Calculated properties

Crystal	Symmetry	System	Theory	Remark	Result	observed
Zn3HgS3Te	R3m	uniaxially strained by +1.6% along [1-100]	HSE	-	calculated band gap Eg 0.00 eV	-
KMg4SbBi2	P4/mmm	uniaxially strained by +1.6% along [001]	r²SCAN	-	calculated band gap Eg 1.10 eV	-
MnAgO2	C2/m	+2% biaxial strain in (100), no Poisson relaxation	HISS	not the ground state	net spin moment 1.00 μ_B/atom	-
WTi2Si6	C222	-	GGA-PBEsol	-	λep 0.189; electron mean free path λ (300 K) 16.74 nm	-
Al3NPAs	Imm2	uniaxially strained by +1% along [010]	HSE	-	calculated lowest direct bandgap 1.236 eV	-
Pt3Rh	Pm-3m	at 4 GPa	r²SCAN	-	length of lattice vector a 3.887 Å; density ρ 19.45 g/cm^3; average nearest-neighbor distance ⟨dNN⟩ 2.749 Å; d_min(Pt–first shell) 2.749 Å; longest center-to-vertex distance in the Pt coordination polyhedron 2.749 Å; volumetric change -1.398 %	-
MgGeP2O8	C2/m	-	GGA-PBEsol	doubtful	hole effective mass (harmonic mean over directions) 1.823 m_0	-
Ta2YLaO8	P2	+1.2% (001) biaxial strain	r2SCAN+D3(BJ)	-	calculated band gap Eg 4.49 eV	-
LuSeH	P-6m2	-	GGA-PBEsol	-	frequency of the highest optical mode at Γ in the computed cell 1140 1/cm	-
MoNbSi4C6	Pmm2	-	HSE	-	mean density of states in a window of roughly ±0.4 eV centred on EF 0.200 states/eV per atom	-
ScYN2	Pmmn	+0.75% (001) biaxial strain	optB88-vdW	doubtful: the gap is so narrow that the bands may be crossed or inverted	calculated band gap Eg 0.08 eV	-
AgCo2Zr2	Immm	-	HSEsol	-	net spin moment 0.20 μ_B/atom	-
Ga4NP2As	Pmm2	-	HISS+SOC	-	calculated band gap Eg 1.32 eV	-
CoV2	I4/mcm	constrained to the Ta2Co lattice	BLYP	-	mean density of states in a window of roughly ±0.2 eV centred on EF 1.728 states/eV per atom	-
cubic cadmium sulfide	F-43m	uniaxially strained by -1% along [001]	HSE	-	calculated lowest direct bandgap 1.874 eV	unstrained CdS (zincblende, F-43m): band gap = 2.4 eV (300 K, direct)
HfCa2OS3	Immm	-	MACE-MPA-0 (machine-learned potential)	-	lowest optical phonon frequency at Γ (imaginary shown as negative) -113.9 1/cm	-
Ga2V2Y	I4/mmm	-	HISS	without LO-TO splitting	highest phonon wavenumber at q = 0 (without LO–TO splitting) 284 1/cm	-
Al2GaSb3	I-4m2	at 1.5 GPa	PET-OMat-S (machine-learned potential)	-	V/N 29.3 Å^3/atom	-
K2ScInO4	P2/m	-	r²SCAN	-	static dielectric constant 13.3	-
ScBa2O3	Immm	+1.5% uniaxial deformation along [001], cell otherwise fixed	GGA-PBEsol	without LO-TO splitting	highest phonon wavenumber at q = 0 (without LO–TO splitting) 444 1/cm	-
Ta6BSi2	P-62m	-	r²SCAN	-	density ρ 13.86 g/cm^3; average nearest-neighbor distance ⟨dNN⟩ 2.546 Å; length of lattice vector a 6.887 Å; unit-cell parameter c 3.361 Å; mean distance between the Ta site and its first-shell neighbors 2.762 Å	-
GaIn2Y2N5	R-3m	-	GGA-PBEsol	-	C13 97.13 GPa; C33 323.1 GPa; C44 71.16 GPa; Poisson's ratio (Voigt–Reuss–Hill average) 0.325; longitudinal acoustic velocity (polycrystalline average) 6.142 km s⁻¹; polycrystalline shear wave velocity 3.129 km s⁻¹	-
PtTeCl2	P-1	-	r2SCAN+rVV10	-	formation energy -0.64 eV per atom	-
ScRuIn	I4mm	-	GGA-PBEsol	-	V/N 17.6 Å^3/atom	-